When a Si dangling bond (backed by three Si, a model of the Pb1 centre) near the interface of Si(001)/SiO2 interface (0.7 Å from interface 2 on the Si side) is calculated with HISS (remark: one site in one model; shallow levels aren't counted), the stable charge state q for EF = EV (Si) is 0.00 e and the stable charge state at the Si CBM is -1 e.